{"formula": "cubic RbAlO2", "sg": "Fd-3m", "case": "(001) biaxial strain, ε = +0.8%", "xc": "PBEsol", "computed lowest direct band-gap energy E_dir [eV]": 3.311}